Calculated properties

monoclinic HfO2 [P21/c], Ta on Hf's site next to interstitial H, charge -1, spin 1/2, about C1 symmetry, nucleus: Hf with 7 O at 2.06 to 2.23 Å, 3.95 Å from the atom with the most spin by PBEsol on HSE06 geometries (remark: hardly checked against measurements for such a metal; the isotropic part lacks core polarization) -> isotropic ¹⁷⁷Hf hyperfine coupling a 8.90 MHz, axial ¹⁷⁷Hf hyperfine coupling b (A∥ = a + 2b) 0.45 MHz
ordered Hf0.5Zr0.5O2 [Pc], chromium incorporated on the hafnium sublattice (CrHf), polar orthorhombic phase, Hf and Zr in alternate (001) planes, charge -1, spin 3/2, about C1 symmetry, nucleus: Hf with 7 O at 2.04 to 2.26 Å, 3.43 Å from the atom with the most spin by PBEsol on HSE06 geometries (remark: hardly checked against measurements for such a metal; the isotropic part lacks core polarization) -> isotropic ¹⁷⁷Hf hyperfine coupling a 2.39 MHz, axial ¹⁷⁷Hf hyperfine coupling b (A∥ = a + 2b) 0.20 MHz
monoclinic InGaZnO4 [P2/m], hafnium-lithium pair (HfIn–LiZn), Ga and Zn ordered in rows, charge +1, spin 1/2, on the In site with 6 O at a mean 2.19 Å, about C1 symmetry, nucleus: Hf with 7 O at 2.05 to 2.36 Å, part of the defect, 4.34 Å from the atom with the most spin by DD-PBE0 on HSE06 geometries (remark: the isotropic part lacks core polarization) -> isotropic ¹⁷⁷Hf hyperfine coupling a -0.49 MHz, axial ¹⁷⁷Hf hyperfine coupling b (A∥ = a + 2b) 0.13 MHz
hafnon (HfSiO4), silicon-titanium pair (SiHf–TiHf), charge -1, spin 1/2, about Cs symmetry, nucleus: Hf with 8 O at 2.13 to 2.33 Å, 3.47 Å from the atom with the most spin by DD-PBE0 on HSE06 geometries (remark: hardly checked against measurements for such a metal; the isotropic part lacks core polarization) -> isotropic ¹⁷⁷Hf hyperfine coupling a 11.8 MHz, axial ¹⁷⁷Hf hyperfine coupling b (A∥ = a + 2b) 0.48 MHz
bixbyite In2O3 [Ia-3], Hf on In's site next to a vacancy of In, charge -1, spin 1/2, on the In site with 6 O at a mean 2.18 Å and the In site with 6 O at a mean 2.19 Å, about C1 symmetry, nucleus: Hf with 6 O at 1.97 to 2.24 Å, part of the defect, 5.39 Å from the atom with the most spin by hybrid DFT (HSE06) (remark: this charge is never the stable one; the isotropic part lacks core polarization) -> isotropic ¹⁷⁷Hf hyperfine coupling a -0.03 MHz, axial ¹⁷⁷Hf hyperfine coupling b (A∥ = a + 2b) 0.02 MHz